grain boundary diffusion of Cl along the Σ5 (310)[001] symmetric tilt grain boundary in fcc Rh | DFT-r2SCAN (remark: this method missed its lab check) | Cl_Rh–V_Rh pair migration barrier along [001] 1.48 eV | Cl_Rh–V_Rh pair migration barrier along [13̄0] 1.45 eV | migration energy of the Cl interstitial or interstitialcy along [13̄0] 1.05 eV